Benchmark for Na2Ti3O7 (P21/m)

### Density
| source | value | notes |
|---|---|---|
| PBEsol | 3.47 g/cm³ | calculated |
| r2SCAN | 3.46 g/cm³ | calculated |
| r2SCANh | 3.49 g/cm³ | calculated |
| HSE06 | 3.46 g/cm³ | calculated |
| r2SCAN+U | 3.44 g/cm³ | calculated |
| r2SCAN+rVV10 | 3.5 g/cm³ | calculated |
| expt. | 3.507 g/cm³ | - |
| expt. | 3.425 g/cm³ | 298 K |

### Band gap
| source | value | notes |
|---|---|---|
| r2SCAN+D3 | 3.59 eV | calculated |
| HSE06 | 4.83 eV | calculated |
| B3LYP | 5.02 eV | calculated |
| BLYP | 2.95 eV | calculated |
| DD-r2SCANH, on the r2SCAN structure | 5.78 eV | calculated |
| PBE | 3.08 eV | calculated |
| LC-ωPBE, on the r2SCAN structure | 10.29 eV | calculated |
| r2SCAN+DMFT at 600 K, paramagnetic, on the r2SCAN structure | 4.90 eV | calculated |
| PBEsol with its own U and V, on the r2SCAN structure | 4.56 eV | calculated |
| LDA | 3.18 eV | calculated |
| r2SCAN+rVV10 | 3.59 eV | calculated |
| G0W0 from r2SCAN | 5.31 eV | calculated |
| PBE0 | 5.65 eV | calculated |
| r2SCANh, on the r2SCAN structure | 4.48 eV | calculated |
| expt. | 3.7 eV | optical gap, pristine, undoped, UV-vis diffuse reflectance |

### Formation energy
| source | value | notes |
|---|---|---|
| HSEsol | -2.965 eV/atom | calculated |
| BEEF-vdW, with its ensemble's spread | -2.791 eV/atom | calculated |
| revTPSS | -2.791 eV/atom | calculated |
| r2SCAN0 | -3.082 eV/atom | calculated |
| PBE | -2.772 eV/atom | calculated |
| LDA | -3.071 eV/atom | calculated |
| B3LYP | -3.062 eV/atom | calculated |
| optB88-vdW | -3.031 eV/atom | calculated |
| r2SCAN+U | -3.002 eV/atom | calculated |
| PBEsol | -2.83 eV/atom | calculated |
| HSE06 | -2.892 eV/atom | calculated |
| r2SCAN | -3.019 eV/atom | calculated |
| vdW-DF3-opt2 | -2.96 eV/atom | calculated |
| PET-OMat (a learned potential that was trained on PBE), at its own relaxed structure and not DFT's | -2.758 eV/atom | calculated |
| expt. | -3481.9 kJ/mol, or -3.0073 eV/atom | formation enthalpy, monoclinic, 298 K |
| expt. | -3489.5 kJ/mol, or -3.0138 eV/atom | formation enthalpy, 298 K |
| expt. | -3479.8 kJ/mol, or -3.0055 eV/atom | formation enthalpy, monoclinic, 298.15 K |
| expt. | -850 kcal/mol, or -3.072 eV/atom | formation enthalpy, 298 K |